Simulation summary

When a shorted capacitor of wurtzite Al0.67Sc0.33N (0001) on Pt(111) and under Ti(0001) (8 cation planes thick, ordered alloy with zigzag chains of the rarer cation, fcc Pt and hcp Ti strained to fit the film, single domain, polarized away from the top interface, at the interface that the polarization points away from) is calculated with r2SCAN+rVV10 (remark: not checked against measurements; an electrode reconstructed; an interface reacted), the N_contacts/A for N(film)–Ti(electrode) is 54.3 per nm², the length of the shortest contact between nitrogen in the film and titanium in the electrode is 1.96 angstrom, the avg. contact length, film N to electrode Ti is 2.08 angstrom, the N_contacts/A for Al(film)–Ti(electrode) is 21.7 per nm², the length of the shortest contact between aluminum in the film and titanium in the electrode is 2.54 angstrom and the avg. contact length, film Al to electrode Ti is 2.81 angstrom.